Simulation summary

In2B2As3P [Fmm2] | PBEsol+D3 (remark: doubtful: it includes the strain energy of another functional's geometry) | energy of mixing from InBAs2 and InBP2 in the P-4m2 structure: 1.673 meV/atom
InBAsP [No. 24] | LAK (remark: doubtful: it includes the strain energy of another functional's geometry) | energy of mixing from InBAs2 and InBP2 in the P-4m2 structure: 1.501 meV/atom